Calculated properties

InGaSc5Sb7 in R3m, on the lattice of InGaAl5Sb7 | HSE | computed smallest direct gap: 1.129 eV
CsBaTeF in P4/nmm | RS-DDH | computed smallest direct gap: 2.509 eV
Cd6Na3Rb3AsP5 in P31m | PET-OMat-S (machine-learned potential) | energy of formation: -0.3 eV/atom
Ti7In4 intermetallic in R-3m | GGA-PBEsol | density of states within about 0.4 eV of the Fermi level: 1.351 states/eV per atom | spin polarisation near the Fermi level: -1.07 %
copper hafnium tantalum arsenide Cu6Hf2TaAs6 in P-31m, -3% biaxial strain in the (11-20) plane | r²SCAN | lattice constant a: 6.632 Å | lattice constant c: 6.187 Å | density: 9.365 g/cm³ | mean distance to the nearest neighbour: 2.429 Å | shortest distance from As to its first shell of neighbours: 2.362 Å | longest distance from As to its first shell of neighbours: 2.739 Å
Ta2Nb2SiC2 in R3m | vdW-DF3-opt1 | density of states within about 0.2 eV of the Fermi level: 0.614 states/eV per atom
XeC2O4F2 in C2/m | r²SCAN+D3(BJ) | mean electron mass: 2.09 m_e
CH4P2Se in P21212, at 0.5 GPa | HSE12s | computed smallest direct gap: 2.002 eV
carbon ditelluride in P-3m1 | SCAN+rVV10 | volume: 21 Å³/atom
lanthanum manganese oxide La2MnO4 in Fmmm | CHGNet 0.3.0 (machine-learned potential) | highest zone-centre vibration of the computed cell: 678.6 cm⁻¹
Pd2SnS6 in C2/m | rev-vdW-DF2 | density of states within about 0.2 eV of the Fermi level: 0.099 states/eV per atom
CoNi2Hg intermetallic in P4/mmm | PET-OMat-S (machine-learned potential) | bulk modulus: 144 GPa
TlBiSTe in R3m, on the lattice of KBiSTe | SevenNet-0 (machine-learned potential) | elastic constant C44: 10.58 GPa | Poisson's ratio (Hill average): 0.314 | longitudinal speed of sound in a polycrystal: 2.272 km/s | transverse speed of sound in a polycrystal: 1.183 km/s | elastic Debye temperature: 123.0 K
PtRuCu2Al6 in P3m1 | MACE-MPA-0 (machine-learned potential) | volume: 15 Å³/atom
ordered Mg0.4Zn0.6O in Imm2, -4.5% biaxial strain in the (001) plane | r²SCAN | longest distance from Mg to its first shell of neighbours: 1.949 Å | strain normal to the (001) plane: 6.359 %
ordered Mg0.2Cd0.8Te in R3m | SevenNet-l3i5+D3(BJ) (machine-learned potential) | elastic constant C44: 9.42 GPa | Poisson's ratio (Hill average): 0.372 | longitudinal speed of sound in a polycrystal: 3.152 km/s | transverse speed of sound in a polycrystal: 1.421 km/s | elastic Debye temperature: 146.7 K
CoAu3Ni3 intermetallic in Imm2 | PET-OMat-S (machine-learned potential) | shear modulus (Hill average): 38.40 GPa | Young's modulus (Hill average): 106.5 GPa | Poisson's ratio (Hill average): 0.387 | longitudinal speed of sound in a polycrystal: 3.857 km/s | transverse speed of sound in a polycrystal: 1.654 km/s | elastic Debye temperature: 231.1 K
lanthanum chromium aluminum oxide LaCr2AlO6 in R3 | r²SCAN (remark: not the ground state; doubtful) | hole mass (harmonic mean over directions): 3.720 m_e
PtS2Cl6 in P-1, at 2 GPa | r²SCAN+D3(BJ) | longest distance from Pt to its first shell of neighbours: 2.303 Å | change in volume: -9.072 %
ordered In0.2Ga0.8P0.4As0.6 in Imm2 | PET-MAD-S 1.6 (machine-learned potential) | elastic Debye temperature: 332.1 K
Fe10CoPd in C2/m | r²SCAN | lattice constant a: 8.242 Å | lattice constant b: 5.749 Å | lattice constant c: 6.449 Å | density: 8.304 g/cm³ | mean distance to the nearest neighbour: 2.465 Å | β of the conventional cell: 108.7 °
lutetium aluminum hydride LuAlH6 in R-3m, at 8 GPa | HSE | change in volume: -8.326 %
C6H6O4 in P21 | HSE06+D3 | computed band gap: 4.8 eV
C12H6N2O2S2 in P21/c, at 2 GPa | rSCAN (remark: doubtful) | mean electron mass: 2.20 m_e